Relaxed structures from a DFT study of the reaction O-SnMe3* + H2O → O-SnMe2(OH)* + CH4 (co-reactant's ligand exchange; following O-H* + SnMe4 → O-SnMe3* + CH4; the grafted Sn is bonded to one O of the surface) on hydroxylated β-Ga2O3(010), with 5.8 terminal OH and 5.8 bridging OH per nm²

They can include metastable forms and reference structures, such as a clean host or a free molecule. Learned potentials proposed many of the starting structures, and made any amorphous part.

A slab (C3Ga48H40O88Sn), relaxed in r2SCAN+rVV10 with the first 64 atoms held:
180
Lattice="11.595 0 0 -2.9132 11.8541 0 0 0 27.5" pbc="T T F"
H 0.086 2.013 6
H 5.876 2.017 6.003
H 3.481 5.823 6.08
H 9.279 5.826 6.08
H 0.776 6.104 6.14
H 6.575 6.106 6.142
H 3.143 9.469 6.338
H 8.938 9.467 6.337
O 2.661 6.245 6.365
O 8.458 6.245 6.366
O -0.102 5.953 6.536
O 5.697 5.956 6.537
O 2.764 10.25 6.752
O 8.56 10.249 6.751
O -0.211 1.915 6.909
O 5.583 1.913 6.912
H -0.789 7.461 7.334
H 5.008 7.463 7.335
H 4.661 0.448 7.402
H 10.461 0.448 7.402
H -1.98 11.414 7.382
H 3.818 11.414 7.382
H 4.384 3.201 7.571
H 10.173 3.206 7.567
Ga 0.117 4.928 8.009
Ga 5.914 4.929 8.009
Ga 2.827 6.977 7.999
Ga 8.624 6.977 8
O 1.466 0.061 8.066
O 7.263 0.061 8.067
O -1.32 7.886 8.054
O 4.477 7.888 8.054
O 1.3 11.826 8.139
O 7.098 11.827 8.137
O 1.547 3.789 8.156
O 7.344 3.789 8.156
O 4.306 3.982 8.152
O 10.102 3.982 8.155
O 1.374 8.075 8.207
O 7.172 8.075 8.207
Ga 1.709 9.922 8.244
Ga 7.506 9.922 8.243
Ga 1.116 1.959 8.26
Ga 6.912 1.959 8.261
Ga 2.921 4.041 9.534
Ga 8.717 4.042 9.535
Ga 4.236 1.048 9.645
Ga 10.034 1.049 9.644
O 2.686 2.036 9.598
O 8.483 2.036 9.598
O 0.06 5.902 9.586
O 5.857 5.903 9.587
O 2.857 5.961 9.554
O 8.654 5.961 9.555
Ga -0.029 7.827 9.558
Ga 5.768 7.827 9.558
O 0.17 9.835 9.603
O 5.967 9.835 9.604
Ga -1.381 10.825 9.586
Ga 4.416 10.825 9.586
O 2.834 9.941 9.747
O 8.632 9.941 9.747
O 0.026 1.931 9.768
O 5.823 1.93 9.769
O 4.15 3.979 11.048
O 9.946 3.978 11.045
O -1.294 7.883 11.038
O 4.503 7.879 11.04
O 1.542 3.847 11.134
O 7.338 3.847 11.132
Ga -0.037 4.837 11.068
Ga 5.762 4.839 11.069
Ga 2.896 7.001 11.074
Ga 8.695 7.004 11.072
O 1.33 8.016 11.14
O 7.126 8.014 11.14
O 4.275 0.048 11.19
O 10.074 0.046 11.186
Ga 1.331 1.869 11.221
Ga 7.127 1.868 11.22
Ga 1.55 9.993 11.212
Ga 7.347 9.991 11.212
O -1.402 11.814 11.158
O 4.396 11.812 11.158
Ga 2.985 4.041 12.563
Ga 8.779 4.043 12.561
O 0.053 5.906 12.565
O 5.846 5.901 12.572
O 2.815 5.959 12.594
O 8.61 5.962 12.59
Ga -0.129 7.82 12.563
Ga 5.669 7.817 12.565
O 5.888 9.797 12.649
Ga 4.354 1.065 12.734
Ga 10.152 1.066 12.726
O 0.174 1.921 12.744
O 5.971 1.922 12.744
O 2.776 2.06 12.662
O 8.574 2.057 12.653
O 0.089 9.801 12.651
O 2.706 9.941 12.747
O 8.506 9.937 12.747
Ga -1.48 10.816 12.716
Ga 4.32 10.812 12.714
O 4.293 4.008 14.004
O 10.096 4.006 13.981
O -1.416 7.844 14.018
O 4.383 7.844 14.022
Ga 0.084 4.899 14.086
Ga 5.885 4.887 14.089
Ga 2.799 6.956 14.139
Ga 8.597 6.952 14.137
O 10.065 0.024 14.242
O 1.638 3.911 14.173
O 7.443 3.91 14.167
O 1.243 7.941 14.164
O 7.043 7.943 14.167
Ga 1.439 9.957 14.23
Ga 7.24 9.953 14.23
O 4.264 0.033 14.256
Ga 1.403 1.901 14.267
Ga 7.215 1.9 14.255
O -1.441 11.831 14.27
O 4.362 11.827 14.264
Ga 3.21 3.994 15.517
Ga 9.045 3.991 15.522
Ga -0.298 7.842 15.527
Ga 5.502 7.846 15.53
O 5.825 1.971 15.641
O 2.783 2.164 15.64
O 8.591 2.16 15.619
O 0.099 5.945 15.616
O 5.904 5.947 15.612
O 0.04 9.691 15.585
O 5.837 9.695 15.585
O 0.02 1.975 15.662
O 2.856 5.889 15.681
O 8.655 5.885 15.676
O 2.737 9.882 15.738
O 8.534 9.897 15.749
Ga 4.216 1.029 15.82
Ga 10.014 1.015 15.801
Ga -1.404 10.798 15.809
Ga 4.386 10.795 15.804
H 5.783 2.739 16.239
H -0.138 2.813 16.157
H -0.379 5.421 16.316
H 5.447 5.463 16.339
H 3.391 6.393 16.361
H 9.187 6.391 16.356
H 2.203 10.299 16.456
H 7.997 10.311 16.466
O 4.526 4.045 16.879
O 10.347 4.049 16.86
O -1.358 7.537 17.022
O 4.455 7.52 17.03
O 4.447 0 17.288
O 7.272 11.848 17.282
H -1.77 8.325 17.389
H 4.068 8.305 17.428
O -1.222 11.529 17.443
O 4.516 11.528 17.444
H 6.384 11.683 17.649
H 6.576 0.027 17.731
H 0.905 0.163 17.715
H 0.656 11.692 17.679
H 4.22 4.009 17.789
H 7.88 2.12 18.224
H 7.319 3.803 18.399
H 0.74 2.419 18.628
C 7.961 3.026 18.824
Sn 9.988 3.731 18.82
H -0.767 6.279 19.131
H 11.126 1.313 19.306
C -0.075 2.327 19.35
H 7.626 2.822 19.841
C -1.365 5.635 19.773
H 9.258 6.105 19.921
H 0.311 2.534 20.347
H -0.876 5.513 20.739

A slab (C3Ga48H40O88Sn), relaxed in r2SCAN+rVV10 with the first 64 atoms held:
180
Lattice="11.595 0 0 -2.9132 11.8541 0 0 0 27.5" pbc="T T F"
H 0.086 2.013 6
H 5.876 2.017 6.003
H 3.481 5.823 6.08
H 9.279 5.826 6.08
H 0.776 6.104 6.14
H 6.575 6.106 6.142
H 3.143 9.469 6.338
H 8.938 9.467 6.337
O 2.661 6.245 6.365
O 8.458 6.245 6.366
O -0.102 5.953 6.536
O 5.697 5.956 6.537
O 2.764 10.25 6.752
O 8.56 10.249 6.751
O -0.211 1.915 6.909
O 5.583 1.913 6.912
H -0.789 7.461 7.334
H 5.008 7.463 7.335
H 4.661 0.448 7.402
H 10.461 0.448 7.402
H -1.98 11.414 7.382
H 3.818 11.414 7.382
H 4.384 3.201 7.571
H 10.173 3.206 7.567
Ga 0.117 4.928 8.009
Ga 5.914 4.929 8.009
Ga 2.827 6.977 7.999
Ga 8.624 6.977 8
O 1.466 0.061 8.066
O 7.263 0.061 8.067
O -1.32 7.886 8.054
O 4.477 7.888 8.054
O 1.3 11.826 8.139
O 7.098 11.827 8.137
O 1.547 3.789 8.156
O 7.344 3.789 8.156
O 4.306 3.982 8.152
O 10.102 3.982 8.155
O 1.374 8.075 8.207
O 7.172 8.075 8.207
Ga 1.709 9.922 8.244
Ga 7.506 9.922 8.243
Ga 1.116 1.959 8.26
Ga 6.912 1.959 8.261
Ga 2.921 4.041 9.534
Ga 8.717 4.042 9.535
Ga 4.236 1.048 9.645
Ga 10.034 1.049 9.644
O 2.686 2.036 9.598
O 8.483 2.036 9.598
O 0.06 5.902 9.586
O 5.857 5.903 9.587
O 2.857 5.961 9.554
O 8.654 5.961 9.555
Ga -0.029 7.827 9.558
Ga 5.768 7.827 9.558
O 0.17 9.835 9.603
O 5.967 9.835 9.604
Ga -1.381 10.825 9.586
Ga 4.416 10.825 9.586
O 2.834 9.941 9.747
O 8.632 9.941 9.747
O 0.026 1.931 9.768
O 5.823 1.93 9.769
O 4.15 3.979 11.048
O 9.946 3.978 11.045
O -1.294 7.882 11.039
O 4.503 7.879 11.041
O 1.542 3.847 11.134
O 7.338 3.847 11.132
Ga -0.037 4.836 11.068
Ga 5.762 4.839 11.069
Ga 2.896 7.001 11.074
Ga 8.695 7.004 11.073
O 1.33 8.016 11.14
O 7.127 8.014 11.14
O 4.275 0.049 11.19
O 10.074 0.046 11.186
Ga 1.331 1.869 11.221
Ga 7.127 1.868 11.22
Ga 1.55 9.993 11.213
Ga 7.348 9.991 11.213
O -1.401 11.813 11.158
O 4.396 11.812 11.158
Ga 2.985 4.041 12.563
Ga 8.78 4.043 12.56
O 0.052 5.905 12.564
O 5.846 5.901 12.571
O 2.816 5.959 12.594
O 8.611 5.961 12.59
Ga -0.128 7.82 12.563
Ga 5.669 7.817 12.565
O 5.888 9.797 12.649
Ga 4.354 1.064 12.734
Ga 10.152 1.065 12.727
O 0.175 1.92 12.744
O 5.971 1.922 12.744
O 2.777 2.06 12.662
O 8.574 2.057 12.653
O 0.09 9.801 12.651
O 2.707 9.941 12.747
O 8.507 9.938 12.747
Ga -1.479 10.816 12.717
Ga 4.32 10.813 12.714
O 4.294 4.008 14.004
O 10.096 4.006 13.98
O -1.415 7.844 14.019
O 4.384 7.844 14.023
Ga 0.084 4.898 14.085
Ga 5.887 4.887 14.088
Ga 2.8 6.957 14.139
Ga 8.598 6.952 14.138
O 10.065 0.024 14.242
O 1.639 3.911 14.172
O 7.443 3.909 14.167
O 1.244 7.941 14.163
O 7.044 7.943 14.167
Ga 1.439 9.957 14.23
Ga 7.241 9.953 14.231
O 4.264 0.032 14.257
Ga 1.404 1.9 14.267
Ga 7.215 1.9 14.256
O -1.44 11.83 14.271
O 4.362 11.827 14.265
Ga 3.212 3.994 15.517
Ga 9.046 3.991 15.522
Ga -0.298 7.841 15.528
Ga 5.504 7.846 15.531
O 5.827 1.969 15.643
O 2.783 2.165 15.641
O 8.592 2.16 15.62
O 0.102 5.945 15.614
O 5.907 5.947 15.612
O 0.04 9.691 15.586
O 5.839 9.696 15.586
O 0.021 1.976 15.659
O 2.858 5.889 15.682
O 8.657 5.885 15.677
O 2.737 9.881 15.736
O 8.534 9.896 15.748
Ga 4.216 1.028 15.82
Ga 10.016 1.016 15.802
Ga -1.403 10.797 15.811
Ga 4.386 10.795 15.804
H 5.778 2.741 16.235
H -0.139 2.816 16.152
H -0.374 5.423 16.316
H 5.451 5.462 16.34
H 3.393 6.393 16.362
H 9.191 6.392 16.357
H 2.204 10.292 16.456
H 7.998 10.307 16.466
O 4.531 4.045 16.875
O 10.353 4.046 16.855
O -1.357 7.53 17.022
O 4.46 7.52 17.031
O 4.442 0.003 17.291
O 10.188 0.002 17.287
H -1.758 8.317 17.402
H 4.079 8.304 17.436
O -1.23 11.528 17.446
O 4.514 11.525 17.445
H 6.575 0.03 17.729
H 0.888 0.145 17.72
H 0.652 11.698 17.685
H 6.388 11.691 17.655
H 4.23 4.002 17.786
H 7.896 2.141 18.199
H 7.33 3.808 18.486
H 0.738 2.374 18.566
C 7.989 3.014 18.846
Sn 10.012 3.728 18.817
C -0.031 2.341 19.341
H -0.471 6.139 19.348
H 11.163 1.33 19.39
H 9.377 6.258 19.569
C -1.345 5.636 19.76
H 7.688 2.748 19.86
H 0.417 2.608 20.298
H -1.22 5.508 20.836

A slab (C3Ga48H40O88Sn), relaxed in r2SCAN+rVV10 with the first 64 atoms held:
180
Lattice="11.595 0 0 -2.9132 11.8541 0 0 0 27.5" pbc="T T F"
H 0.086 2.013 6
H 5.876 2.017 6.003
H 3.481 5.823 6.08
H 9.279 5.826 6.08
H 0.776 6.104 6.14
H 6.575 6.106 6.142
H 3.143 9.469 6.338
H 8.938 9.467 6.337
O 2.661 6.245 6.365
O 8.458 6.245 6.366
O -0.102 5.953 6.536
O 5.697 5.956 6.537
O 2.764 10.25 6.752
O 8.56 10.249 6.751
O -0.211 1.915 6.909
O 5.583 1.913 6.912
H -0.789 7.461 7.334
H 5.008 7.463 7.335
H 4.661 0.448 7.402
H 10.461 0.448 7.402
H -1.98 11.414 7.382
H 3.818 11.414 7.382
H 4.384 3.201 7.571
H 10.173 3.206 7.567
Ga 0.117 4.928 8.009
Ga 5.914 4.929 8.009
Ga 2.827 6.977 7.999
Ga 8.624 6.977 8
O 1.466 0.061 8.066
O 7.263 0.061 8.067
O -1.32 7.886 8.054
O 4.477 7.888 8.054
O 1.3 11.826 8.139
O 7.098 11.827 8.137
O 1.547 3.789 8.156
O 7.344 3.789 8.156
O 4.306 3.982 8.152
O 10.102 3.982 8.155
O 1.374 8.075 8.207
O 7.172 8.075 8.207
Ga 1.709 9.922 8.244
Ga 7.506 9.922 8.243
Ga 1.116 1.959 8.26
Ga 6.912 1.959 8.261
Ga 2.921 4.041 9.534
Ga 8.717 4.042 9.535
Ga 4.236 1.048 9.645
Ga 10.034 1.049 9.644
O 2.686 2.036 9.598
O 8.483 2.036 9.598
O 0.06 5.902 9.586
O 5.857 5.903 9.587
O 2.857 5.961 9.554
O 8.654 5.961 9.555
Ga -0.029 7.827 9.558
Ga 5.768 7.827 9.558
O 0.17 9.835 9.603
O 5.967 9.835 9.604
Ga -1.381 10.825 9.586
Ga 4.416 10.825 9.586
O 2.834 9.941 9.747
O 8.632 9.941 9.747
O 0.026 1.931 9.768
O 5.823 1.93 9.769
O 4.15 3.979 11.049
O 9.945 3.977 11.046
O -1.294 7.883 11.037
O 4.503 7.878 11.041
O 1.541 3.847 11.134
O 7.338 3.847 11.134
Ga -0.037 4.835 11.066
Ga 5.762 4.838 11.07
Ga 2.896 7 11.074
Ga 8.695 7.003 11.073
O 1.331 8.016 11.139
O 7.126 8.013 11.139
O 4.276 0.049 11.189
O 10.073 0.047 11.186
Ga 1.331 1.869 11.22
Ga 7.126 1.868 11.222
Ga 1.551 9.994 11.213
Ga 7.347 9.991 11.211
O -1.401 11.814 11.157
O 4.396 11.814 11.158
Ga 2.985 4.041 12.564
Ga 8.78 4.042 12.564
O 0.05 5.906 12.561
O 5.844 5.899 12.573
O 2.814 5.959 12.595
O 8.61 5.96 12.591
Ga -0.128 7.821 12.561
Ga 5.669 7.815 12.565
O 0.091 9.802 12.649
O 5.887 9.797 12.649
Ga 4.354 1.066 12.733
Ga 10.151 1.064 12.728
O 0.173 1.921 12.741
O 5.971 1.923 12.747
O 2.776 2.06 12.66
O 8.574 2.057 12.661
O 2.709 9.943 12.747
O 8.506 9.938 12.743
Ga -1.479 10.815 12.714
Ga 4.322 10.816 12.716
O 4.288 4.007 14.008
O 10.09 4.01 13.989
O -1.416 7.847 14.015
O 4.383 7.843 14.023
Ga 0.081 4.9 14.081
Ga 5.881 4.884 14.091
Ga 2.799 6.955 14.14
Ga 8.598 6.952 14.138
O 10.063 0.024 14.245
O 1.635 3.911 14.172
O 7.439 3.907 14.175
O 1.247 7.946 14.16
O 7.042 7.939 14.163
Ga 1.445 9.958 14.231
Ga 7.242 9.951 14.227
O 4.264 0.031 14.253
Ga 1.402 1.898 14.263
Ga 7.213 1.902 14.264
O -1.442 11.828 14.267
O 4.364 11.831 14.268
Ga 3.2 3.991 15.52
Ga 9.039 3.994 15.535
Ga -0.297 7.846 15.523
Ga 5.503 7.845 15.53
O 0.014 1.986 15.648
O 2.779 2.158 15.632
O 8.59 2.164 15.644
O 5.9 5.944 15.614
O 0.106 5.955 15.605
O 0.045 9.694 15.584
O 5.841 9.693 15.583
O 5.823 1.967 15.651
O 2.855 5.89 15.683
O 8.654 5.887 15.679
O 2.741 9.892 15.742
O 8.54 9.877 15.736
Ga 4.211 1.025 15.817
Ga 10.017 1.017 15.805
Ga -1.405 10.793 15.806
Ga 4.394 10.797 15.807
H -0.154 2.841 16.109
H 5.752 2.751 16.227
H -0.39 5.422 16.288
H 5.442 5.464 16.343
H 3.392 6.393 16.363
H 9.187 6.393 16.359
H 8.004 10.303 16.449
H 2.206 10.306 16.46
O 10.37 4.072 16.838
O 4.516 4.037 16.879
O -1.356 7.539 17.019
O 4.457 7.522 17.03
O 7.333 11.822 17.262
O 1.514 11.853 17.288
H -1.782 8.326 17.372
H 4.077 8.308 17.434
O -1.266 11.532 17.441
O 4.563 11.531 17.442
H 0.801 0.052 17.718
H 6.651 0.087 17.729
H 0.638 11.692 17.682
H 6.459 11.661 17.66
H 4.192 3.972 17.782
H 1.428 2.701 18.147
H 1.597 4.476 18.261
H 8.666 2.031 18.698
C 1.185 3.584 18.741
Sn -0.946 3.862 18.818
H -0.916 6.521 19.338
C 9.421 2.228 19.461
H 9.028 5.914 19.525
H 10.012 1.325 19.599
H 1.625 3.485 19.734
C 10.077 5.708 19.738
H 8.928 2.494 20.395
H -1.383 5.636 20.817

A slab (C3Ga48H40O88Sn), relaxed in r2SCAN+rVV10 with the first 64 atoms held:
180
Lattice="11.595 0 0 -2.9132 11.8541 0 0 0 27.5" pbc="T T F"
H 0.086 2.013 6
H 5.876 2.017 6.003
H 3.481 5.823 6.08
H 9.279 5.826 6.08
H 0.776 6.104 6.14
H 6.575 6.106 6.142
H 3.143 9.469 6.338
H 8.938 9.467 6.337
O 2.661 6.245 6.366
O 8.458 6.245 6.366
O -0.102 5.953 6.536
O 5.697 5.956 6.538
O 2.764 10.25 6.752
O 8.56 10.249 6.75
O -0.211 1.915 6.909
O 5.583 1.913 6.912
H -0.789 7.461 7.334
H 5.008 7.463 7.335
H 4.661 0.448 7.402
H 10.461 0.448 7.402
H -1.98 11.414 7.382
H 3.818 11.414 7.382
H 4.384 3.201 7.571
H 10.173 3.206 7.567
Ga 0.117 4.928 8.009
Ga 5.914 4.929 8.009
Ga 2.827 6.977 7.999
Ga 8.624 6.977 8
O 1.466 0.061 8.066
O 7.262 0.062 8.067
O -1.32 7.886 8.054
O 4.476 7.888 8.054
O 1.3 11.826 8.138
O 7.098 11.827 8.137
O 1.547 3.789 8.156
O 7.344 3.789 8.156
O 4.306 3.982 8.152
O 10.102 3.982 8.155
O 1.374 8.075 8.206
O 7.172 8.075 8.206
Ga 1.709 9.922 8.244
Ga 7.506 9.922 8.244
Ga 1.116 1.959 8.26
Ga 6.912 1.959 8.261
Ga 2.921 4.041 9.534
Ga 8.717 4.042 9.535
Ga 4.236 1.048 9.644
Ga 10.034 1.049 9.644
O 2.686 2.036 9.598
O 8.483 2.036 9.598
O 0.06 5.902 9.586
O 5.857 5.903 9.587
O 2.857 5.961 9.554
O 8.654 5.961 9.554
Ga -0.03 7.827 9.558
Ga 5.768 7.827 9.558
O 0.17 9.834 9.603
O 5.967 9.835 9.604
Ga -1.381 10.825 9.586
Ga 4.416 10.825 9.586
O 2.834 9.941 9.747
O 8.632 9.941 9.747
O 0.026 1.931 9.768
O 5.823 1.93 9.769
O 4.151 3.979 11.047
O 9.946 3.979 11.045
O -1.294 7.882 11.038
O 4.503 7.879 11.04
O 1.542 3.847 11.134
O 7.338 3.848 11.132
Ga -0.036 4.837 11.068
Ga 5.762 4.839 11.07
Ga 2.896 7.002 11.073
Ga 8.695 7.004 11.072
O 1.331 8.016 11.14
O 7.127 8.014 11.14
O 4.276 0.048 11.189
O 10.074 0.046 11.186
Ga 1.331 1.869 11.221
Ga 7.127 1.868 11.22
Ga 1.551 9.993 11.213
Ga 7.348 9.991 11.214
O -1.401 11.813 11.158
O 4.396 11.812 11.157
Ga 2.986 4.04 12.562
Ga 8.779 4.044 12.561
O 0.053 5.906 12.564
O 5.847 5.902 12.572
O 2.816 5.958 12.592
O 8.61 5.962 12.59
Ga -0.128 7.821 12.563
Ga 5.669 7.817 12.564
O 5.888 9.797 12.649
Ga 4.354 1.064 12.734
Ga 10.152 1.065 12.727
O 0.175 1.92 12.744
O 5.971 1.921 12.744
O 2.777 2.06 12.662
O 8.574 2.057 12.653
O 0.09 9.802 12.651
O 2.707 9.942 12.748
O 8.506 9.938 12.748
Ga -1.479 10.816 12.716
Ga 4.321 10.813 12.714
O 4.295 4.009 14.004
O 10.097 4.007 13.98
O -1.416 7.845 14.018
O 4.382 7.844 14.019
Ga 0.085 4.899 14.085
Ga 5.887 4.889 14.09
Ga 2.798 6.955 14.137
Ga 8.597 6.953 14.137
O 10.065 0.024 14.243
O 1.639 3.91 14.171
O 7.443 3.911 14.166
O 1.244 7.942 14.163
O 7.043 7.943 14.168
Ga 1.441 9.957 14.232
Ga 7.241 9.953 14.233
O 4.266 0.032 14.257
Ga 1.404 1.901 14.267
Ga 7.216 1.901 14.255
O -1.439 11.831 14.269
O 4.363 11.828 14.264
Ga 3.212 3.994 15.516
Ga 9.047 3.993 15.521
Ga -0.3 7.842 15.528
Ga 5.498 7.846 15.529
O 5.827 1.972 15.642
O 2.784 2.165 15.639
O 8.592 2.163 15.619
O 0.101 5.946 15.614
O 5.904 5.948 15.616
O 0.041 9.691 15.586
O 5.837 9.694 15.587
O 0.022 1.976 15.661
O 2.855 5.888 15.677
O 8.656 5.885 15.676
O 2.739 9.884 15.741
O 8.536 9.899 15.75
Ga 4.217 1.03 15.82
Ga 10.016 1.018 15.802
Ga -1.402 10.799 15.81
Ga 4.388 10.799 15.805
H 5.784 2.74 16.239
H -0.135 2.814 16.157
H -0.375 5.422 16.315
H 5.443 5.462 16.341
H 3.393 6.396 16.356
H 9.189 6.394 16.355
H 2.205 10.303 16.458
H 8 10.317 16.466
O 4.526 4.046 16.879
O 10.354 4.049 16.855
O -1.361 7.534 17.02
O 4.434 7.52 17.019
O 4.448 0.001 17.288
O 7.275 11.852 17.284
H -1.772 8.322 17.388
H 4.013 8.303 17.386
O -1.223 11.533 17.443
O 4.519 11.538 17.441
H 6.58 0.037 17.728
H 0.898 0.157 17.716
H 0.659 11.694 17.682
H 6.388 11.687 17.652
H 4.218 4.004 17.788
H 7.863 2.144 18.238
H 7.323 3.84 18.341
H 0.729 2.42 18.667
C 7.945 3.071 18.807
Sn 9.982 3.749 18.815
H 11.096 1.325 19.326
H -0.494 6.162 19.313
C -0.1 2.337 19.373
H 9.362 6.276 19.592
H 7.587 2.909 19.824
C -1.352 5.656 19.754
H 0.27 2.545 20.377
H -1.192 5.526 20.824

A slab (C3Ga48H40O88Sn), relaxed in r2SCAN+rVV10 with the first 64 atoms held:
180
Lattice="11.595 0 0 -2.9132 11.8541 0 0 0 30" pbc="T T F"
H 0.086 2.013 6
H 5.876 2.017 6.003
H 3.481 5.823 6.08
H 9.279 5.826 6.08
H 0.776 6.104 6.14
H 6.575 6.106 6.142
H 3.143 9.469 6.338
H 8.938 9.467 6.337
O 2.661 6.245 6.366
O 8.458 6.245 6.366
O -0.102 5.953 6.536
O 5.697 5.956 6.538
O 8.56 10.249 6.75
O 2.764 10.25 6.752
O -0.211 1.915 6.909
O 5.583 1.913 6.912
H -0.789 7.461 7.334
H 5.008 7.463 7.335
H 4.661 0.448 7.402
H 10.461 0.448 7.402
H -1.98 11.414 7.382
H 3.818 11.414 7.382
H 4.384 3.201 7.571
H 10.173 3.206 7.567
Ga 0.117 4.928 8.009
Ga 5.914 4.929 8.009
Ga 2.827 6.977 7.999
Ga 8.624 6.977 8
O 1.466 0.061 8.066
O 7.262 0.062 8.067
O -1.32 7.886 8.054
O 4.476 7.888 8.054
O 1.3 11.826 8.138
O 7.098 11.827 8.137
O 1.547 3.789 8.156
O 7.344 3.789 8.156
O 4.306 3.982 8.152
O 10.102 3.982 8.155
O 1.374 8.075 8.206
O 7.172 8.075 8.206
Ga 1.709 9.922 8.244
Ga 7.506 9.922 8.244
Ga 1.116 1.959 8.26
Ga 6.912 1.959 8.261
Ga 2.921 4.041 9.534
Ga 8.717 4.042 9.535
Ga 4.236 1.048 9.644
Ga 10.034 1.049 9.644
O 2.686 2.036 9.598
O 8.483 2.036 9.598
O 0.06 5.902 9.586
O 5.857 5.903 9.587
O 2.857 5.961 9.554
O 8.654 5.961 9.554
Ga -0.03 7.827 9.558
Ga 5.768 7.827 9.558
O 0.17 9.834 9.603
O 5.967 9.835 9.604
Ga -1.381 10.825 9.586
Ga 4.416 10.825 9.586
O 2.834 9.941 9.747
O 8.632 9.941 9.747
O 0.026 1.931 9.768
O 5.823 1.93 9.769
O 4.15 3.979 11.048
O 9.947 3.978 11.045
O -1.294 7.882 11.039
O 4.503 7.879 11.041
O 1.541 3.847 11.134
O 7.338 3.847 11.132
Ga -0.037 4.836 11.068
Ga 5.762 4.839 11.069
Ga 2.896 7.001 11.074
Ga 8.694 7.004 11.072
O 1.33 8.016 11.14
O 7.127 8.014 11.139
O 4.275 0.048 11.189
O 10.074 0.046 11.186
Ga 1.331 1.869 11.222
Ga 7.127 1.867 11.22
Ga 1.55 9.993 11.212
Ga 7.348 9.991 11.213
O -1.401 11.814 11.158
O 4.396 11.812 11.157
Ga 2.985 4.041 12.563
Ga 8.78 4.043 12.56
O 0.053 5.905 12.565
O 5.846 5.901 12.571
O 2.816 5.959 12.594
O 8.611 5.961 12.59
Ga -0.129 7.819 12.564
Ga 5.669 7.817 12.565
O 5.888 9.797 12.649
Ga 4.354 1.065 12.734
Ga 10.152 1.065 12.727
O 0.174 1.921 12.745
O 5.971 1.922 12.744
O 2.777 2.06 12.662
O 8.574 2.057 12.653
O 0.089 9.801 12.651
O 2.706 9.941 12.747
O 8.507 9.937 12.747
Ga -1.479 10.816 12.716
Ga 4.32 10.812 12.713
O 4.293 4.009 14.004
O 10.096 4.006 13.981
O -1.415 7.844 14.019
O 4.383 7.843 14.024
Ga 0.084 4.898 14.086
Ga 5.886 4.887 14.088
Ga 2.799 6.956 14.139
Ga 8.597 6.953 14.137
O 10.066 0.024 14.242
O 1.638 3.911 14.174
O 7.443 3.909 14.167
O 1.243 7.94 14.163
O 7.043 7.943 14.166
Ga 1.439 9.957 14.23
Ga 7.241 9.953 14.231
O 4.264 0.032 14.256
Ga 1.403 1.9 14.269
Ga 7.215 1.899 14.255
O -1.441 11.83 14.27
O 4.362 11.827 14.265
Ga 3.211 3.994 15.518
Ga 9.044 3.991 15.521
Ga -0.298 7.841 15.529
Ga 5.503 7.846 15.531
O 5.825 1.97 15.641
O 2.783 2.164 15.64
O 8.591 2.16 15.62
O 0.099 5.944 15.615
O 5.905 5.946 15.611
O 0.04 9.691 15.586
O 5.838 9.695 15.586
O 0.021 1.974 15.665
O 2.857 5.889 15.682
O 8.654 5.886 15.676
O 2.737 9.88 15.735
O 8.534 9.896 15.748
Ga 4.216 1.028 15.82
Ga 10.014 1.015 15.802
Ga -1.404 10.797 15.81
Ga 4.386 10.794 15.804
H 5.783 2.738 16.239
H -0.136 2.81 16.163
H -0.377 5.423 16.317
H 5.448 5.462 16.339
H 3.39 6.393 16.363
H 9.187 6.392 16.356
H 2.204 10.292 16.455
H 7.997 10.309 16.465
O 4.529 4.045 16.878
O 10.344 4.048 16.861
O -1.355 7.534 17.024
O 4.461 7.519 17.033
O 4.448 0.002 17.289
O 7.27 11.843 17.28
H -1.752 8.323 17.407
H 4.089 8.304 17.445
O -1.222 11.531 17.443
O 4.513 11.523 17.446
H 6.383 11.678 17.647
H 6.572 0.023 17.73
H 0.907 0.169 17.712
H 0.657 11.694 17.681
H 4.226 4.007 17.788
H 7.836 2.147 18.228
H 7.292 3.842 18.316
H 0.712 2.453 18.726
C 7.911 3.076 18.793
Sn 9.948 3.754 18.817
H 11.061 1.322 19.284
H -0.526 6.165 19.334
C -0.146 2.334 19.39
H 9.325 6.284 19.577
H 7.542 2.919 19.807
C 10.2 5.662 19.757
H 0.176 2.504 20.417
H -1.257 5.532 20.83
